* LaInS2 in R-3m, #166: HSE06 with spin-orbit coupling where it matters, at 300 K density-of-states mass of the holes in HSE06 0.39 mₑ